Simulation summary

compound & space group & system & method & remark & E(α = 1 μm⁻¹) [eV] \\
\hline
PbICl & P4/nmm & gap: HSE06, wavelength: 589, thickness: 500 & r²SCAN+rVV10 with independent particles and HSE06's gap, where absorption reaches 1 per μm & by direct transitions alone, 0.10 eV above the indirect gap & 3.58 \\
Lu₃TeS₂Br₃ & P2₁/m & gap: HSE06, wavelength: 589, thickness: 500 & r²SCAN+D4 with independent particles and HSE06's gap, where absorption reaches 1 per μm & by direct transitions alone, 0.52 eV above the indirect gap & 2.75 \\
BiTeI & P3m1 & gap: HSE06, wavelength: 589, thickness: 500 & r²SCAN+D4 with independent particles and HSE06's gap, where absorption reaches 1 per μm & by direct transitions alone, 0.08 eV above the indirect gap & 1.81 \\
SD-Li₂PO₂N & - & gap: HSE06, wavelength: 589, thickness: 500 & r²SCAN with independent particles and HSE06's gap, where absorption reaches 1 per μm & by direct transitions alone, 0.74 eV above the indirect gap & 8.31 \\